vanadium in Im-3m, No. 229, (110) face, film thickness 10.5 Å
functional: PBE
electronic density of states near the Fermi level (within about 0.2 eV): 1.620 states/eV per atom

Bi2Sb2SeSTe4, sheet
functional: r²SCAN
formation energy from the elements: -0.25 eV/atom

ReSnS4 in P-6m2, No. 187
functional: r²SCAN
electronic density of states near the Fermi level (within about 0.4 eV): 0.309 states/eV per atom

Ti2ZrN3 in I4/mmm, No. 139, (110) face, film thickness 8.8 Å
functional: LDA
work function φ: 2.96 eV

anti-Th3P4-type La4Sb3, Bi_Sb, 1-in-12 replacement
functional: LDA
remark: doubtful: it includes the strain energy of another functional's geometry
substitutional energy: 0.40 eV

1T-platinum disulfide, sheet, 3 monolayers
functional: GLLB-SC
calculated minimum direct energy gap: 1.495 eV

CdKSb in P4/nmm, No. 129, (100) face, film thickness 11.9 Å
functional: r2SCAN+D4
EA: 2.96 eV

body-centered tetragonal carbon, (101) face, hydrogen-terminated film, 8.6 Å thick
functional: PBE
remark: doubtful: it includes the strain energy of another functional's geometry
surface formation energy with respect to the bulk and H2 molecules: -0.668 J/m²

ScSbSe2Te in R3m, sheet, 3 layers
functional: PBE+D3(BJ)
mean nearest-neighbor separation: 2.799 Å
z_max − z_min of the atomic positions: 25.98 Å
average layer spacing d_avg: 9.597 Å

TiZr2Se6 in C2/m, No. 12
functional: LDA
electronic density of states near the Fermi level (within about 0.2 eV): 0.169 states/eV per atom

ordered GaTe0.5Se0.5 in P-3m1, No. 164, sheet, 2 monolayers
functional: PBE+D3
EA: 3.90 eV

ordered Si0.5Sn0.5 in Pmm2, No. 25, (100) face, hydrogen-terminated film, 10.7 Å thick
functional: PBE
ionization energy: 4.53 eV